## hexagonal TaSnS$_2$ (P6$_3$/mmc, hexagonal)
PBEsol results
magnetization M: 0.00 Bohr magnetons per atom